{"formula": "pre-reaction complex of the gas-phase protolysis HfF4 + CH3SH → Hf(CH3S)F3 + HF", "case": "singlet state", "xc": "ωB97X-D3(BJ)", "Hf-F distance (bond that the reaction breaks) [Å]": 1.92, "Hf-F Mayer bond order (bond that the reaction breaks)": 0.92, "H-S distance (bond that the reaction breaks) [Å]": 1.34, "H-S Mayer bond order (bond that the reaction breaks)": 0.95, "Hf-S distance (bond that the reaction forms) [Å]": 2.80, "Hf-S Mayer bond order (bond that the reaction forms)": 0.37}